DFT results

compound & space group & method & result & measured \\
\hline
NiNb7S16 & P21/m & r²SCAN+rVV10 & mass per unit volume 4.35 g/cm³; energy of cohesion 5.31 eV atom⁻¹ & - \\
BaIr4Al4 & P4/nmm & r²SCAN+rVV10 & mass per unit volume 10.91 g/cm³; signed distance to the hull of all other phases (positive above) 33 meV atom⁻¹; energy of cohesion 6.16 eV atom⁻¹; N(EF) 0.22 per eV per atom & - \\
Mn2Fe3Sb4 & P42/m & DFT (PBEsol) & mass per unit volume 8.01 g/cm³; signed distance to the hull of all other phases (positive above) 101 meV atom⁻¹; N(EF) 0.63 per eV per atom & - \\
BiTe & Fm-3m & r²SCAN+rVV10 & mass per unit volume 8.40 g/cm³; energy of cohesion 2.60 eV atom⁻¹; N(EF) 0.703 per eV per atom & BiTe (tsumoite, P-3m1): density = 8.16 g/cm³ (measured specific gravity) \\
Lu5Y6CuO18 & Cm & r2SCAN meta-GGA & mass per unit volume 6.94 g/cm³; signed distance to the hull of all other phases (positive above) 79 meV atom⁻¹; energy of cohesion 6.91 eV atom⁻¹ & - \\
V2Ni4Cu3 & C2/m & r2SCAN meta-GGA & mass per unit volume 8.66 g/cm³; signed distance to the hull of all other phases (positive above) 37 meV atom⁻¹; energy of cohesion 4.52 eV atom⁻¹; N(EF) 0.52 per eV per atom & - \\
TlLuCl6 & R-3 & r2SCAN meta-GGA & mass per unit volume 4.63 g/cm³; energy of cohesion 3.45 eV atom⁻¹ & - \\
Be2GeSiN4 & I-42m & r2SCAN meta-GGA & mass per unit volume 4.16 g/cm³; signed distance to the hull of all other phases (positive above) 7 meV atom⁻¹; energy of cohesion 5.49 eV atom⁻¹ & - \\